Simulation summary

hexagonal V3Ni3BeSi2 (P-62m) by DFT-r2SCAN => mean atomic volume 11.6 Å3/atom
tetragonal KFeS2 (I-42d) by DFT-PBE => volumetric mass density 2.57 g/cm3, E_coh 3.76 eV atom⁻¹; vs measured: KFeS2 (C2/c): density = 2.663 g/cm³ (pore-free reference density)
TiO2 (Pnma) by DFT-PBE => volumetric mass density 2.61 g/cm3, energy relative to the most stable decomposition products 12 meV atom⁻¹, E_coh 6.89 eV atom⁻¹; vs measured: TiO2 (phase not stated): cohesive energy = 1913 kJ/mol (standard enthalpy of atomisation at 298 K); TiO2 (rutile, P42/mnm): density = 4260 kg/m³ (298 K)
hexagonal NaPt (P6_3/mmc) by DFT-r2SCAN => formation energy from the elements -0.33 eV atom⁻¹
IrSi5As3 (P1) by DFT (LDA) => formation energy from the elements -0.24 eV atom⁻¹
Mg4SiP4 (P-43m) by DFT-r2SCAN => theoretical electronic band gap 0.00 eV
hexagonal Y3IrPd2Tl3 (P-6) by DFT-r2SCAN => net spin moment 0.00 μB per atom
tetragonal LaPtAu (P4/nmm) by r2SCAN+rVV10 => volumetric mass density 13.18 g/cm3, E_coh 5.69 eV atom⁻¹, total DOS at the Fermi energy 0.358 per eV per atom